DFT results

formula & symmetry & system & functional & valence band maximum below the vacuum level [eV] & lab value \\
\hline
MgCd$_2$Se$_3$(10$\bar{1}$0) surface & P$\bar{3}$m1, #164 & thickness t = 10.3 Å & DFT-r2SCAN & 5.2 & - \\
Cs2ThI6 & Fm-3m & (111)-oriented surface, 13.7 Å thick film & DFT-PBEsol & 5.9 & - \\
U2SbN2 & I4/mmm & (101) surface, 7.3 Å film & HISS & 2.5 & - \\
Ga$_2$STe$_2$(100) surface & Imm2, #44 & thickness t = 10.3 Å & DFT (LDA) & 5.4 & - \\
Rb$_2$CdF$_2$Cl$_2$(100) surface & I4/mmm, #139 & thickness t = 4.6 Å & DFT-HSE06 & 7.3 & - \\
LuBiO$_4$(010) surface & C2/c, #15 & thickness t = 5.5 Å & r2SCAN+D4 & 7.2 & - \\
ZnSe(100) surface & Pmmn, #59 & thickness t = 8.0 Å & DFT-PBEsol & 5.9 & ZnSe (F-43m): ionisation energy 6.7 eV (approximate value) \\
InPS2Se2 & C2 & (100) surface, 11.8 Å film & DFT-r2SCAN & 6.2 & - \\